Calculated properties

formula & system & functional & remark & d_C-H [Å] & vertical offset Δz from the highest non-H atom of the pre-adsorption surface [Å] \\
\hline
dried amorphous SiO$_{2}$ substrate with exposed, strained silicon sites and 1.4 × 10¹⁴ free OH groups per cm² & C atom (bonded to H, 2 C and Mg; C-C 1.37 to 1.48 Å, C-Mg 2.34 Å) of intact adsorbed MgCp2, coverage 0.69 per nm² & r²SCAN+rVV10 & one small patch, and a learned potential made the glass; the surface is metastable, as it has a lower form; partly dissociated, with a bond stretched by over 18%; at best metastable, as a reacted form is lower & 1.08 & 1.4 \\